DFT results

## GaBP2 [No. 115]
GGA-PBEsol results
calculated density: 3.823 g/cm³
nearest-neighbor distance averaged over all atoms: 2.103 Å
a-axis length: 3.473 Å
unit cell dimension c: 5.130 Å
P-site bond length averaged over the 4 nearest neighbours: 2.165 Å

## half-Heusler TiNiSi
PET-OMat-S (machine-learned potential) results
softest optical mode frequency at q = 0 (negative if unstable): 292.7 cm-1

## InAlN2 [No. 160], (0001) in-plane biaxial strain of -1.6%
GGA-PBEsol results
softest optical mode frequency at q = 0 (negative if unstable): 134.8 cm-1
κ_l,avg (300 K): 92.52 W/(m K)
basal-plane (⊥ c) lattice thermal conductivity at T = 300 K: 104.8 W/(m K)
κ_ph ∥ c at 300 K: 67.95 W/(m K)
directionally averaged lattice thermal conductivity at 300 K without isotope scattering: 93.44 W/(m K)

## Ca2Si [No. 225]
PET-OMAD-S (machine-learned potential) results
mean atomic volume: 30 Å3/atom

## NbIrCo2 [No. 123]
GGA-PBEsol results
formation energy from the elements: -0.4 eV/atom

## ScInGaN3 [No. 156], (0001) in-plane biaxial strain of +2.25%
PET-MAD-S 1.6+D3(BJ) (machine-learned potential) results
strain energy E_s: 16.53 meV/atom
mean in-plane stress (negative in compression): 10.34 GPa

## CdIrSi3 [No. 107]
GGA-PBE results
mean atomic volume: 17 Å3/atom

## Cd2ZnTe3 [No. 119]
Stillinger-Weber (force field) results
mean atomic volume: 32 Å3/atom